DFT results

Crystal	Symmetry	System	Theory	Remark	Surface energy γ [J m⁻²]
Ag3SnTe3	R-3	(2-1-13) surface	r2SCAN+rVV10	-	0.38
MgSi23	Pm-3n, #223	(211)-oriented surface	r2SCAN meta-GGA	-	1.03
Sr3Bi4	Cmcm, #63	(113)-oriented surface	r2SCAN meta-GGA	-	0.41
Zr3SiO8	I-42m, #121	(103)-oriented surface	r2SCAN+rVV10	-	1.77
Li2SrMg10	Fmmm	(111) surface	r2SCAN meta-GGA	-	0.66
Sc3Se	Cmcm	(021) surface	r2SCAN meta-GGA	-	1.09
PtCd7Sb16	I222, #23	(101)-oriented surface	r2SCAN+rVV10	perhaps lowered by a distortion	0.42
Mg2AlAsN4	P1, #1	(1-10)-oriented surface	r2SCAN meta-GGA	may be polar	1.71
Nb2AuAl3	P6_3/mmc, #194	(11-20)-oriented surface	r2SCAN meta-GGA	-	1.97
BiIn7Se20	Cm, #8	(010)-oriented surface	r2SCAN+rVV10	perhaps lowered by a distortion	0.39
GeAs4Se8	F-43m, #216	(100)-oriented surface	r2SCAN+rVV10	-	0.25
Hf3PdN	Cmcm, #63	(011)-oriented surface	r2SCAN meta-GGA	-	2.11